LDA predicts that MgZn3S4 (Pmm2) (+1% biaxial strain in the (001) plane) has a volume of 20 Å³ per atom.